We ran TASK on V_O near the a-HfO2/a-InGa3Zn2O8 interface (site in the amorphous InGa3Zn2O8 film, 5.0 Å off interface 1, bonds to 2 gallium and 1 zinc) (remark: one site in one model; one charge is only metastable; includes a wider rearrangement of the stack; a lower structure may be missing; the same calculation in HSE06 missed its lab check) and found that its Fermi level above the amorphous InGa3Zn2O8 VBM at which charge states +2 and +1 have equal formation energy is 4.01 eV.